crystal & space group & case & functional & remark & result \\
\hline
BaAlBr6 & Fm-3m & - & rSCAN & - & mean density of states in a window of roughly ±0.2 eV centred on EF 1.343 states/eV per atom \\
Ti4InGeN2 & P-6m2, hexagonal & - & r2SCAN & - & heat of formation -1.27 eV/atom \\
Ba2TcSe4 & I4/mmm, tetragonal & - & SevenNet-l3i5 (machine-learned potential) & doubtful: it relaxed to a cell whose proportions differ from the given one's by over 8% & volume per atom 29.5 A^3/atom \\
GeO2 & C2/m, monoclinic & +0.5% uniaxial strain along [001] & HSE06 & doubtful & hole effective mass (harmonic mean over directions) 3.339 m₀ \\
MoAu4 & C2/m, monoclinic & +1% biaxial strain in the (010) plane & PBEsol & - & mean density of states in a window of roughly ±0.4 eV centred on EF 0.827 states/eV per atom; largest atomic spin magnetic moment 1.385 μB; strain energy Es 1.121 meV/atom; mean in-plane stress σ∥ (positive = tensile) 1.084 GPa \\
C14H12N2S4 & P-1 & - & HSE06+D3(BJ) & - & calculated minimum direct band gap 1.606 eV; hole effective mass (harmonic mean over directions) 3.973 m₀ \\
ThCu2Sb2 & P-3m1, trigonal & - & TM & - & volume per atom 22.6 A^3/atom \\
CoNi3Si8 & Cmmm, orthorhombic & +2.25% biaxial strain in the (010) plane, other dimensions held & LDA & - & mean density of states in a window of roughly ±0.4 eV centred on EF 0.225 states/eV per atom \\
BaLaFeO4 & I4mm, tetragonal & - & optB88-vdW & - & magnetization M 0.55 μB per atom \\
Hf2TiRu & P4/mmm, tetragonal & -1.5% biaxial strain in the (001) plane & MACE-MPA-0 (machine-learned potential) & - & volume per atom 18.1 A^3/atom \\
Li3VO4 & P2/c, monoclinic & - & r2SCAN & - & conduction-band effective mass 3.39 m₀ \\
Ca2FeCuO4 & C2/m, monoclinic & at 4.5 GPa & r2SCAN+rVV10 & - & largest atomic spin magnetic moment 3.127 μB \\
Pb5SnS6 & C2/m, monoclinic & - & r2SCAN & - & volume per atom 26.3 A^3/atom \\
TiCo2NiSi5 & P3m1 & -0.8% uniaxial strain along [11-20] & PBEsol & - & R(589 nm) 48.13 %; refractive index at 589 nm 4.219; extinction coefficient at 589 nm 2.301; refractive index at 193 nm 1.686; extinction coefficient at 193 nm 2.751 \\
W3Au & Pm-3n & +0.8% uniaxial strain along [111] & HISS & - & calculated energy band gap 0.00 eV \\
Ba4Co2AuZn & P-6m2, hexagonal & - & HSE06 & - & magnetization M 0.45 μB per atom \\
W2CoIr & Pmma, orthorhombic & -2.25% biaxial strain in the (010) plane & LDA & - & mean density of states in a window of roughly ±0.4 eV centred on EF 0.768 states/eV per atom \\
MnRu2Ga & R-3m & -0.75% biaxial strain in the (10-10) plane & HSE06 & - & magnetization M 0.00 μB per atom \\
ordered GeS0.2Te0.8 & R-3m, rhombohedral & - & TASK & doubtful: the gap is so narrow that the bands may be crossed or inverted & calculated minimum direct band gap 0.044 eV \\
VFeCoGa & F-43m & -1.6% uniaxial strain along [001] & PBEsol & - & orbital moment of the most magnetic element 0.009 μB; strain energy Es 0.731 meV/atom; uniaxial normal stress (compression negative) -1.427 GPa \\
Ta4Pt5Pd & P4/mmm, tetragonal & +4.5% uniaxial strain along [100], other dimensions held & HSE06 & - & calculated energy band gap 0.00 eV \\
ordered Sn0.625Si0.375 & P-4m2, tetragonal & - & GFN1-xTB (tight binding) & - & volume per atom 28.8 A^3/atom \\
SiSeS & P4/mbm & - & LDA & doubtful: it includes the strain energy of another functional's geometry & heat of formation 0.11 eV/atom \\
Sr3Sb2O8 & R-3m, rhombohedral & +2% biaxial strain in the (0001) plane, other dimensions held & GW (G₀W₀@r2SCAN) & - & calculated minimum direct band gap 5.002 eV \\
ordered Fe3Sn0.5Si0.5 & P4/mmm, tetragonal & - & PBEsol & - & heat of formation -0.15 eV/atom \\
MgMnCu4Cd2 & P4/mmm & - & r2SCAN & - & magnetization M 0.00 μB per atom \\
RbKSrCr2O8 & R3m, rhombohedral & +1.5% biaxial strain in the (0001) plane & HSE06 & - & calculated energy band gap 4.49 eV \\
Cs2N3Br & P4/mbm, tetragonal & - & PBEsol & - & bulk elastic modulus 16 GPa \\
COSe & R3m, rhombohedral & +4.5% biaxial strain in the (10-10) plane & rVV10 & - & lowest zone-centre optic mode frequency (negative when imaginary) 80.27 cm^-1 \\
Y3MnAl3Pb2 & P-62m, hexagonal & - & MACE-MPA-0 (machine-learned potential) & - & bulk elastic modulus 69 GPa \\
Co2AsO6 & P-31m, trigonal & - & r2SCAN-L & - & magnetization M 0.11 μB per atom \\
C3H12GaN & R3m, rhombohedral & at 6 GPa & HSE06+D3 & - & lowest zone-centre optic mode frequency (negative when imaginary) -241.7 cm^-1 \\